Simulation summary

[r²SCAN] LiAlO2 (C2/m): shear modulus = 141.7 GPa, Young's modulus = 334 GPa
[DD-r2SCANH with spin-orbit coupling] BiAl(BO₃)₂ (#148): excess of the least direct gap over the band gap by DD-r2SCANH = 0.15 eV
[r2SCAN+rVV10] MgCrN₂ (#122): density = 3.74 g/cm³, cohesive energy = 4.61 eV/atom, states at Fermi level = 0.12 per eV per atom
[PBE] PbF₂ (#190): energy of formation = -2.33 eV/atom; vs measured: PbF2 (phase not stated): formation enthalpy -663 kJ/mol (298 K)